Simulation summary

We ran transition-state theory on rev-vdW-DF2//r2SCAN+rVV10 on the reaction O-SiH(NMe2)2* + H2O → O-Si(NMe2)2(OH)* + H2 (co-reactant's ligand exchange; following O-H* + SiH(NMe2)3 → O-SiH(NMe2)2* + HNMe2; the grafted Si is bonded to one O of the surface) on α-cristobalite SiO<sub>2</sub>(101) at a hydroxyl coverage of 4.9 nm⁻² (one OH per silanol Si) (simulation box cross-sectional area: 1.63 nm2) (remark: r2SCAN+rVV10 missed its lab check on barriers; a higher saddle may lie on the way) and found that its log10 of the reaction rate per free site (s⁻¹) from the gas phase at 1 Torr and 100 °C is -11.1, its log10 of the reaction rate per free site (s⁻¹) from the gas phase at 1 Torr and 200 °C is -8.5, its log10 of the reaction rate per free site (s⁻¹) from the gas phase at 1 Torr and 300 °C is -6.8, its log10 of the reaction rate per free site (s⁻¹) from the gas phase at 1 Torr and 400 °C is -5.6, its log_10 k(100 °C) for barrier crossing by the adsorbed reactant (k in s⁻¹) is -8.1 and its log_10 k(200 °C) for barrier crossing by the adsorbed reactant (k in s⁻¹) is -3.9.
When the ligand transfer F* + AlCl(CH3)2 → CH3* + AlFCl(CH3), which hands CH3 to a top Al atom (originally bonded to 2 O and 2 F; already with 2 CH3 in place of as many F) on fluorinated α-Al2O3(0001), with 10.2 F per nm² (1.37 nm² cell) is calculated with ωB97M-V//r2SCAN+rVV10 (remark: not checked against measurements; the starting surface has a lower form), the energy of adsorption before the reaction step (negative if bound) is -1.57 eV and the reaction energy from the separated reactants to the adsorbed products, before desorption is 0.66 eV.
We ran r2SCAN ΔSCF on r2SCAN+rVV10 geometries on an F atom (bonded to Hf of the surface) of reacted F2 (split into 2 × F (on Hf)) on hydroxylated monoclinic HfO<sub>2</sub> (001) facet with 7.6 μ-OH groups per nm² (at a coverage of 0.95/nm²) (remark: not checked against measurements; other products may be lower) and found that its chemical shift ΔE<sub>b</sub> of the fluorine 1s binding energy relative to fluorine bonded to fluorine in F<sub>2</sub> vapour is -8.18 eV, its F 1s core-level shift in the initial-state approximation (referenced to F bonded to F in gas-phase F<sub>2</sub>) is -5.31 eV and its final-state part of ΔBE(F 1s) vs. F bonded to F in F<sub>2</sub>(g) is -2.87 eV.
We ran r2SCAN-D4/SMD//B3LYP-D4 with 12 explicit outer waters on the conversion of [Sn(H<sub>3</sub>SiO<sub>4</sub>)(OH)<sub>3</sub>(H<sub>2</sub>O)<sub>2</sub>] to [Sn(H<sub>3</sub>SiO<sub>4</sub>)<sub>2</sub>(OH)<sub>2</sub>(H<sub>2</sub>O)<sub>2</sub>] in water with uptake of H<sub>4</sub>SiO<sub>4</sub> and release of H<sub>2</sub>O (ligand, in any protonation state: silicate) (remark: not checked against measurements, and ωB97M-V/SMD's mean absolute error on binding constants is 2.5 log units) and found that its decimal logarithm of the equilibrium constant K at 25 °C is 1.8.
When Si(111) (top Si atoms each bonded to one OH) after replacing 2.6 OH/nm² with F (periodic surface cell, 1.15 nm² in area) is calculated with HSE06//r2SCAN+rVV10 (remark: r2SCAN+rVV10 missed its lab check on level shifts), the vacuum potential energy step change from the unmodified surface, relative to the deep-slab potential is 0.62 eV.
We ran DFT-PBEsol on Y diffusion in bulk hcp Ru (remark: the same calculation in r2SCAN missed its lab check) and found that its vacancy-mediated migration barrier of substitutional Y on Ru sites, as an Y–vacancy pair is 2.44 eV.
When the Sc-Cl pair (Sc<sub>Zr</sub>–Cl<sub>O</sub>) in monoclinic O<sub>2</sub>Zr (space group P2<sub>1</sub>/c, monoclinic) (charge -1, spin 1/2, on the O site with 3 Zr at a mean 2.09 Å, about C1 symmetry, nucleus: Sc with 6 O at 2.03 to 2.61 Å and 1 Cl at 2.40 Å, part of the defect, 4.63 Å from the atom with the most spin) is calculated with r2SCAN on HSE06 geometries, the spin-up minus spin-down electron count in the atom's Voronoi cell is 0.001 electrons.